Computed values

Crystal, Space group, Case, Functional, Remark, Result
BiGaTe, Cm, self-trapped hole, r²SCAN+rVV10, no self-trapped carrier was found, polaron self-trapping energy 0.00 eV
HfS2, "Fd-3m, no. 227", electron self-trapping, r2SCAN, no self-trapped carrier was found, polaron self-trapping energy 0.00 eV
Sr2Ge3O8, C2/m, self-trapped electron, r2SCAN, -, polaron self-trapping energy 0.04 eV; level position below the CBM 1.83 eV; lattice distortion energy 1.79 eV
GeIrSe, "P21, no. 4", small hole polaron, r2SCAN, no self-trapped carrier was found, polaron self-trapping energy 0.00 eV
DyPS4, I41/acd, self-trapped electron, r2SCAN, -, polaron self-trapping energy 0.24 eV; level position below the CBM 1.31 eV; lattice distortion energy 1.07 eV
W2MoSe6, P-6m2, self-trapped hole, r²SCAN+rVV10, no self-trapped carrier was found, polaron self-trapping energy 0.00 eV
TlCd(NO2)3, R3, self-trapped hole, r2SCAN, -, polaron self-trapping energy 0.70 eV; level energy relative to the VBM (E − E_VBM) 1.93 eV; lattice distortion energy 1.23 eV; activation energy for hopping 0.22 eV
Bi3SbTe6, R-3m, self-trapped hole, r²SCAN+rVV10, no self-trapped carrier was found, polaron self-trapping energy 0.00 eV
Zr3O3N2, Cm, self-trapped electron, r2SCAN, no self-trapped carrier was found, polaron self-trapping energy 0.00 eV
Hg2P3Cl, "C2/c, no. 15", electron self-trapping, r2SCAN, no self-trapped carrier was found, polaron self-trapping energy 0.00 eV
MoSeS, "P-6m2, no. 187", electron self-trapping, r²SCAN+rVV10, no self-trapped carrier was found, polaron self-trapping energy 0.00 eV
BaZn2Si2O7, "Cmcm, no. 63", electron self-trapping, r2SCAN, no self-trapped carrier was found, polaron self-trapping energy 0.00 eV
Cu2InAlSe4, "I-4, no. 82", electron self-trapping, r2SCAN, no self-trapped carrier was found, polaron self-trapping energy 0.00 eV
K2AlF5·H2O, Cmcm, self-trapped hole, r2SCAN, -, polaron self-trapping energy 1.86 eV; level energy relative to the VBM (E − E_VBM) 3.96 eV; lattice distortion energy 2.10 eV; activation energy for hopping 0.69 eV
Mg6CdZnO8, P4/mmm, self-trapped hole, r2SCAN, no self-trapped carrier was found, polaron self-trapping energy 0.00 eV
P2Te2O9, Cc, self-trapped electron, r2SCAN, -, polaron self-trapping energy 1.18 eV; level position below the CBM 3.00 eV; lattice distortion energy 1.82 eV; activation energy for hopping 0.61 eV
orthorhombic LaInO3, -, small hole polaron, r2SCAN, -, polaron self-trapping energy 0.24 eV; level energy relative to the VBM (E − E_VBM) 1.19 eV; lattice distortion energy 0.95 eV; activation energy for hopping 0.17 eV
Y2Si2O7, "P21/m, no. 11", electron self-trapping, r2SCAN, -, polaron self-trapping energy 0.76 eV; level position below the CBM 3.45 eV; lattice distortion energy 2.69 eV; activation energy for hopping 0.76 eV
MgMoO4·H2O, "P-1, no. 2", small hole polaron, r2SCAN, -, polaron self-trapping energy 0.91 eV; level energy relative to the VBM (E − E_VBM) 3.12 eV; lattice distortion energy 2.21 eV
ZnSeO3, "Pnma, no. 62", small hole polaron, r2SCAN, -, polaron self-trapping energy 0.47 eV; level energy relative to the VBM (E − E_VBM) 1.35 eV; lattice distortion energy 0.88 eV; activation energy for hopping 0.16 eV
YB3O6, "Ibam, no. 72", small hole polaron, r2SCAN, -, polaron self-trapping energy 0.52 eV; level energy relative to the VBM (E − E_VBM) 1.69 eV; lattice distortion energy 1.17 eV
Rb2Te3, "Pnma, no. 62", electron self-trapping, r²SCAN+rVV10, -, polaron self-trapping energy 0.08 eV; level position below the CBM 0.67 eV; lattice distortion energy 0.59 eV; activation energy for hopping 0.08 eV
Y3AlO6, "Cmc21, no. 36", electron self-trapping, r2SCAN, -, polaron self-trapping energy 0.61 eV; level position below the CBM 2.00 eV; lattice distortion energy 1.39 eV; activation energy for hopping 0.19 eV
Zn2P2S6, "C2/m, no. 12", electron self-trapping, r²SCAN+rVV10, -, polaron self-trapping energy 0.33 eV; level position below the CBM 1.38 eV; lattice distortion energy 1.05 eV; activation energy for hopping 0.33 eV
beta-Ge3N4, "P63/m, no. 176", electron self-trapping, r2SCAN, no self-trapped carrier was found, polaron self-trapping energy 0.00 eV
Cu2ScGaO4, "P-3m1, no. 164", electron self-trapping, r2SCAN, no self-trapped carrier was found, polaron self-trapping energy 0.00 eV
B3 AlAs, -, small hole polaron, r2SCAN, no self-trapped carrier was found, polaron self-trapping energy 0.00 eV
Ba2P2S6, "P21/c, no. 14", electron self-trapping, r²SCAN+rVV10, -, polaron self-trapping energy 0.58 eV; level position below the CBM 1.89 eV; lattice distortion energy 1.31 eV
Mg2HgZnSe4, "I-42m, no. 121", small hole polaron, r²SCAN+rVV10, no self-trapped carrier was found, polaron self-trapping energy 0.00 eV
Ba3Si2B6O16, P-1, self-trapped electron, r2SCAN, the carrier may be free, polaron self-trapping energy 1.58 eV; level position below the CBM 4.42 eV; lattice distortion energy 2.84 eV
Mg6SeS5, C2/m, self-trapped electron, r2SCAN, no self-trapped carrier was found, polaron self-trapping energy 0.00 eV
HP2-SiS2, -, electron self-trapping, r2SCAN, no self-trapped carrier was found, polaron self-trapping energy 0.00 eV